Computed values

Q: What does r2SCAN with independent particles and HSE06's gap, where absorption reaches 1 per μm give for monoclinic CaBr₂O₄ (C2/m) (gap: HSE06, wavelength: 589, thickness: 500) (remark: by direct transitions alone, 0.08 eV above the indirect gap)?
A: The photon energy at which the absorption coefficient reaches 1 μm⁻¹ is 2.91 eV.

Q: What does r2SCAN with independent particles and HSE06's gap, where absorption reaches 1 per μm give for rhombohedral ScGaP₂ (R3m) (remark: by direct transitions alone, 1.24 eV above the indirect gap)?
A: The photon energy at which the absorption coefficient reaches 1 μm⁻¹ is 1.79 eV.

Task: estimate the r2SCAN+rVV10 with independent particles and HSE06's gap, where absorption reaches 1 per μm result for hexagonal CsNbS₂ (P6₃/mmc) (remark: by direct transitions alone, 0.71 eV above the indirect gap).
Answer: photon energy at which the absorption coefficient reaches 1 μm⁻¹ 1.30 eV

Task: estimate the r2SCAN with independent particles and HSE06's gap, where absorption reaches 1 per μm result for InGaSe2 (R3m) (gap: HSE06, wavelength: 821, thickness: 500).
Answer: photon energy at which the absorption coefficient reaches 1 μm⁻¹ 1.59 eV

Q: What does r2SCAN+rVV10 with independent particles and HSE06's gap, where absorption reaches 1 per μm give for monoclinic Hf(CN₂)₂ (hafnium carbodiimide) (C2/c) (gap: HSE06, wavelength: 589, thickness: 500) (remark: by direct transitions alone, 0.41 eV above the indirect gap)?
A: The photon energy at which the absorption coefficient reaches 1 μm⁻¹ is 3.85 eV.

Q: What does r2SCAN with independent particles and r2SCAN+D4's gap, where absorption reaches 1 per μm give for monoclinic TeSe₂ (C2) (gap: own, wavelength: 589, thickness: 500) (remark: by direct transitions alone, 0.10 eV above the indirect gap)?
A: The photon energy at which the absorption coefficient reaches 1 μm⁻¹ is 0.95 eV.

Q: What does r2SCAN+rVV10 with independent particles and r2SCAN+rVV10's gap, where absorption reaches 1 per μm give for gamma-gallium(II) selenide?
A: The photon energy at which the absorption coefficient reaches 1 μm⁻¹ is 1.84 eV.

Task: estimate the r2SCAN+rVV10 with independent particles and HSE06's gap, where absorption reaches 1 per μm result for tetragonal Rb₂PtCl₄ (rubidium tetrachloroplatinate) (P4/mmm).
Answer: photon energy at which the absorption coefficient reaches 1 μm⁻¹ 5.35 eV